Computed values

reaction SiH₃(OAc)(g) + e⁻ → SiH₂(OAc)⁺(g) + H(g) + 2e⁻ by ωB97M-V//ωB97X-D3(BJ) (remark: not checked against measurements) -> thermodynamic energy threshold E_thr at 0 K 9.87 eV
gas-phase dissociative ionization e⁻ + GeH2Et2 → GeH2Et + C2H5⁺ + 2 e⁻ by B2GP-PLYP-D3(BJ)//ωB97X-D3(BJ) (remark: not checked against measurements) -> thermodynamic energy threshold E_thr at 0 K 11.25 eV
the gas-phase dissociative ionization e⁻ + Ir(SiH3)(CO)4 → Ir(SiH3)(CO)3⁺ + CO + 2 e⁻ by B2GP-PLYP-D3(BJ)//ωB97X-D3(BJ) (remark: not checked against measurements) -> thermodynamic energy threshold E_thr at 0 K 9.69 eV
gas-phase dissociative electron attachment e⁻ + TeHMe → TeH⁻ + CH3 by PBE0-D3(BJ)//ωB97X-D3(BJ) (remark: not checked against measurements) -> thermodynamic energy threshold E_thr at 0 K 0.22 eV
gas-phase dissociative ionization e⁻ + n-C6H14 → CH3CH2CH2CH2CH2⁺ (rearranged) + CH3 + 2 e⁻, parent molecule: hexane by ωB97M-V//ωB97X-D3(BJ) -> thermodynamic energy threshold E_thr at 0 K 10.62 eV
CH⁻ + NH fragmentation channel in DEA to gaseous HCNH, parent molecule: iminomethyl radical by CCSD(T)//ωB97X-D3(BJ) (remark: not checked against measurements) -> thermodynamic energy threshold E_thr at 0 K 5.70 eV
electron-attachment-induced cleavage of vapor-phase HfCl₂(NH₂) into neutral HfCl(NH₂) and the atomic chlorine anion by PBE0-D3(BJ)//ωB97X-D3(BJ) (remark: not checked against measurements; the spin-orbit correction may lower a closed shell slightly too much) -> thermodynamic energy threshold E_thr at 0 K 1.78 eV
EI fragmentation Ir(CO)(NO) + e⁻ → [CO]⁺ + Ir(NO) + 2e⁻ (gas phase) by PBE0-D3(BJ)//ωB97X-D3(BJ) (remark: not checked against measurements) -> thermodynamic energy threshold E_thr at 0 K 16.72 eV